## Ta3WMo8 (space group Immm), (001) surface, 4.8 Å film
r2SCAN results
work function: 3.9 eV

## Nb₃Ni₂ (space group I4/mmm), (110) surface, 9.0 Å film
HSE06 results
work function: 4.3 eV